DFT results

With PET-OMAD-S+D3(BJ) (machine-learned potential), we obtain for In3AlAsSb3 (space group Cm) a compression modulus of 51 GPa.

With PBEsol, we obtain for Ti4CN3 (space group Pmmm) a compression modulus of 293 GPa.

With PET-OMat-S (machine-learned potential), we obtain for Sc3HfZr2Ru6 (space group Immm) a compression modulus of 165 GPa.

With MACE-MPA-0 (machine-learned potential), we obtain for TaNi6In (space group P4/mmm) a compression modulus of 179 GPa.

With r²SCAN, we obtain for LuSbTe (space group I4/mmm) a compression modulus of 67 GPa.

Calculations on GaAlS3 (space group R32) with r²SCAN yield a compression modulus of 103 GPa.

Calculations on BaCd2 (space group P6/mmm) with LDA yield a compression modulus of 24 GPa.

With PBEsol, we obtain for cubic potassium hexahydridosilicate a compression modulus of 21 GPa.

Calculations on ScY3Ga2N6 (space group P3m1) with MACE-MPA-0+D3(BJ) (machine-learned potential) yield a compression modulus of 108 GPa.

Calculations on Mg6In2N (space group Fm-3m) with PET-OMAD-S (machine-learned potential) yield a compression modulus of 50 GPa.

With PBEsol, we obtain for BaSc2AgZn (space group I4mm) a compression modulus of 46 GPa.

Calculations on Sr4PbO5 (space group I4) with SevenNet-l3i5 (machine-learned potential) yield a compression modulus of 76 GPa.

Calculations on Ag2ZnCl4 (space group I-4) with PBEsol yield a compression modulus of 13 GPa.

Calculations on Ga2TeS4 (space group C2/m) with rVV10 yield a compression modulus of 22 GPa.

With PET-MAD-S 1.6 (machine-learned potential), we obtain for MgZn2Se3 (space group P63mc) a compression modulus of 55 GPa.

With vdW-DF2, we obtain for ThOHCl (space group R-3m) a compression modulus of 44 GPa.

Calculations on Sc3Ni6ZnIn2 (space group Immm) with PBEsol yield a compression modulus of 136 GPa.

With PET-OMat-S (machine-learned potential), we obtain for Ti4PAsBi2 (space group P2/m) a compression modulus of 91 GPa.

With LDA, we obtain for ZnCN2 (space group R-3m) a compression modulus of 128 GPa.

Calculations on ZrIrP (space group F-43m) with LDA yield a compression modulus of 193 GPa.

With PET-OMAD-S (machine-learned potential), we obtain for Hf5TiIn2 (space group C222) a compression modulus of 103 GPa.

With PBEsol, we obtain for SrPbSO6 (space group P312) a compression modulus of 98 GPa.

With PET-OMAD-S (machine-learned potential), we obtain for RbSnSb (space group P3m1) a compression modulus of 25 GPa.

Calculations on MgCdZn3Se5 (space group R3m) with PET-OMat-S+D3(BJ) (machine-learned potential) yield a compression modulus of 56 GPa.